DFT results

methylated amorphous SiO2 (a model of SiOCH), with 2.8 Si-CH3 and 1.4 OH per nm², reaction O-H* + AlH3(NMe3) → O-AlH2(NMe3)* + H2 (AlH3(NMe3) = trihydrido(trimethylamine)aluminium), 1.45 nm² cell, gas at 10 Pa / transition-state theory on rev-vdW-DF2//r2SCAN+rVV10 (remark: this method missed its lab check on sticking probabilities; one patch of a glass that a learned potential made; the slab may have a lower form) / log10(net TOF / s⁻¹) at 150 °C, without competing reactions: 2.1 / log10(net TOF / s⁻¹) at 250 °C, without competing reactions: 1.6 / log10(net TOF / s⁻¹) at 350 °C, without competing reactions: 1.2 / log10(net TOF / s⁻¹) at 450 °C, without competing reactions: 1.0